DFT results

Calculations on Ga4SnSb2Te in #121 with r2SCAN+rVV10 yield a lattice thermal conductivity κ_a at 300 K from r2SCAN BTE calculations of 14.96 W/m·K, a b-axis lattice thermal conductivity at 300 K from the Boltzmann transport equation with r2SCAN of 14.96 W/m·K, a lattice thermal conductivity along the c axis at 300 K (BTE, r2SCAN) of 13.39 W/m·K, a thermal-conductivity-weighted median phonon mean free path at 300 K from r2SCAN BTE calculations of 194.3 nm, an isotope-pure κ_ph at T = 300 K, averaged over directions (BTE, r2SCAN) of 14.69 W/m·K and a four-phonon contribution to the total scattering rate of heat-carrying phonons at 300 K (BTE, r2SCAN) of 12.4 %. Experimentally, MgAl2O4 (Fd-3m) has a thermal conductivity of 0.15 W/(cm K), or 15 W/(m K) (spinel, single crystal, 298 K) and a thermal conductivity of 15.1 W/(m K) (spinel, ceramic). Calculations on normal spinel MgAl2O4 with r2SCAN yield a lattice thermal conductivity κ_a at 300 K from r2SCAN BTE calculations of 35.84 W/m·K, a b-axis lattice thermal conductivity at 300 K from the Boltzmann transport equation with r2SCAN of 35.84 W/m·K, a lattice thermal conductivity along the c axis at 300 K (BTE, r2SCAN) of 35.84 W/m·K, a thermal-conductivity-weighted median phonon mean free path at 300 K from r2SCAN BTE calculations of 87.3 nm, an isotope-pure κ_ph at T = 300 K, averaged over directions (BTE, r2SCAN) of 36.28 W/m·K and a four-phonon contribution to the total scattering rate of heat-carrying phonons at 300 K (BTE, r2SCAN) of 3.0 %. With r2SCAN+rVV10, we obtain for Sr3P2 in #122 a lattice thermal conductivity κ_a at 300 K from r2SCAN BTE calculations of 1.34 W/m·K, a b-axis lattice thermal conductivity at 300 K from the Boltzmann transport equation with r2SCAN of 1.34 W/m·K, a lattice thermal conductivity along the c axis at 300 K (BTE, r2SCAN) of 1.39 W/m·K, a thermal-conductivity-weighted median phonon mean free path at 300 K from r2SCAN BTE calculations of 35.9 nm, an isotope-pure κ_ph at T = 300 K, averaged over directions (BTE, r2SCAN) of 1.35 W/m·K and a four-phonon contribution to the total scattering rate of heat-carrying phonons at 300 K (BTE, r2SCAN) of 7.0 %. Calculations on Pb2Ga2S5 in #33 with r2SCAN yield a lattice thermal conductivity κ_a at 300 K from r2SCAN BTE calculations of 0.74 W/m·K, a b-axis lattice thermal conductivity at 300 K from the Boltzmann transport equation with r2SCAN of 0.97 W/m·K, a lattice thermal conductivity along the c axis at 300 K (BTE, r2SCAN) of 1.08 W/m·K, a thermal-conductivity-weighted median phonon mean free path at 300 K from r2SCAN BTE calculations of 28.4 nm, an isotope-pure κ_ph at T = 300 K, averaged over directions (BTE, r2SCAN) of 0.94 W/m·K and a four-phonon contribution to the total scattering rate of heat-carrying phonons at 300 K (BTE, r2SCAN) of 12.3 %. With r2SCAN, we obtain for YScV2O8 in #119 a lattice thermal conductivity κ_a at 300 K from r2SCAN BTE calculations of 2.70 W/m·K, a b-axis lattice thermal conductivity at 300 K from the Boltzmann transport equation with r2SCAN of 2.70 W/m·K, a lattice thermal conductivity along the c axis at 300 K (BTE, r2SCAN) of 3.13 W/m·K, a thermal-conductivity-weighted median phonon mean free path at 300 K from r2SCAN BTE calculations of 4.8 nm, an isotope-pure κ_ph at T = 300 K, averaged over directions (BTE, r2SCAN) of 2.85 W/m·K and a four-phonon contribution to the total scattering rate of heat-carrying phonons at 300 K (BTE, r2SCAN) of 16.0 %. Calculations on GaAl2N3 in #8 with r2SCAN yield a lattice thermal conductivity κ_a at 300 K from r2SCAN BTE calculations of 110.27 W/m·K, a b-axis lattice thermal conductivity at 300 K from the Boltzmann transport equation with r2SCAN of 155.99 W/m·K, a lattice thermal conductivity along the c axis at 300 K (BTE, r2SCAN) of 116.51 W/m·K, a thermal-conductivity-weighted median phonon mean free path at 300 K from r2SCAN BTE calculations of 624.8 nm, an isotope-pure κ_ph at T = 300 K, averaged over directions (BTE, r2SCAN) of 134.59 W/m·K and a four-phonon contribution to the total scattering rate of heat-carrying phonons at 300 K (BTE, r2SCAN) of 2.0 %. Calculations on SrMg2(AsO4)2 in #148 with r2SCAN yield a lattice thermal conductivity κ_a at 300 K from r2SCAN BTE calculations of 2.02 W/m·K, a b-axis lattice thermal conductivity at 300 K from the Boltzmann transport equation with r2SCAN of 2.02 W/m·K, a lattice thermal conductivity along the c axis at 300 K (BTE, r2SCAN) of 1.05 W/m·K, a thermal-conductivity-weighted median phonon mean free path at 300 K from r2SCAN BTE calculations of 1.5 nm, an isotope-pure κ_ph at T = 300 K, averaged over directions (BTE, r2SCAN) of 1.71 W/m·K and a four-phonon contribution to the total scattering rate of heat-carrying phonons at 300 K (BTE, r2SCAN) of 22.5 %. Calculations on KLiZn3O4 in Cm with r2SCAN yield a lattice thermal conductivity κ_a at 300 K from r2SCAN BTE calculations of 3.34 W/m·K, a b-axis lattice thermal conductivity at 300 K from the Boltzmann transport equation with r2SCAN of 4.96 W/m·K, a lattice thermal conductivity along the c axis at 300 K (BTE, r2SCAN) of 2.83 W/m·K, a thermal-conductivity-weighted median phonon mean free path at 300 K from r2SCAN BTE calculations of 25.1 nm, an isotope-pure κ_ph at T = 300 K, averaged over directions (BTE, r2SCAN) of 3.76 W/m·K and a four-phonon contribution to the total scattering rate of heat-carrying phonons at 300 K (BTE, r2SCAN) of 11.2 %.